Crystal & Space group & System & Theory & Result \\
\hline
Ca6Se3O2 & No. 12 & (001)-plane biaxial strain: +0.5% & r2SCANh & computed min. direct gap 1.128 eV; energy relative to the unstrained structure 0.434 meV/atom; average in-plane stress (tensile positive) 0.608 GPa \\
LaHfN2I & P21/m & at 2 GPa & r2SCANh & computed min. direct gap 2.961 eV \\